Simulation summary

crystal & symmetry & case & functional & remark & specific surface energy [J m-2] \\
\hline
OsBiSe(010) slab & P2$_{1}$/c, #14 & 9.6 Å film & WC & doubtful: it includes the strain energy of another functional's geometry & 1.08 \\